Crystal	Functional	Result
vertical CdPSe3/bismuth tellurochloride heterostructure of monolayers	r²SCAN+rVV10	areal binding energy 10.3 meV Å⁻²; interlayer distance 3.39 Å; interface dipole barrier -0.00146 eV
tetragonal Mn2Au(001)/cubic lanthanum monotelluride (100) stack	r²SCAN+rVV10	separation work 1.80 J/m^2; minimum interfacial distance 3.27 Å; contact potential 1.82 eV